Computed values

an isolated pair of neutral N and Au atoms, lowest electronic state found, relative to the separate atoms / scalar-relativistic r²SCAN (remark: not checked against measurements) / V(r = 0.2 Å) 8668.6 eV / V(r = 0.25 Å) 5356.8 eV / V(r = 0.3 Å) 3491.2 eV / V(r = 0.35 Å) 2344.4 eV / V(r = 0.4 Å) 1629.8 eV / V(r = 0.45 Å) 1168.9 eV
isolated neutral Ga–Pt diatomic system, lowest state found, E(AB) − E(A) − E(B) / scalar-relativistic ωB97M-V (remark: not checked against measurements) / V(r = 0.35 Å) 8368.0 eV / V(r = 0.4 Å) 5708.7 eV / V(r = 0.45 Å) 4026.1 eV / V(r = 0.5 Å) 2891.2 eV / V(r = 0.6 Å) 1513.9 eV / V(r = 0.7 Å) 834.1 eV
isolated neutral H–Al diatomic system, lowest state found, E(AB) − E(A) − E(B) / scalar-relativistic Hartree-Fock (remark: not checked against measurements) / V(r = 1.2 Å) -0.204 eV / V(r = 1.3 Å) -1.219 eV
an isolated pair of neutral Zr and Ag atoms, lowest electronic state found, relative to the separate atoms / scalar-relativistic PBE0 (remark: not checked against measurements) / V(r = 0.3 Å) 11068.1 eV / V(r = 0.35 Å) 7585.8 eV / V(r = 0.4 Å) 5293.8 eV / V(r = 0.45 Å) 3734.4 eV / V(r = 0.5 Å) 2721.8 eV / V(r = 0.6 Å) 1556.1 eV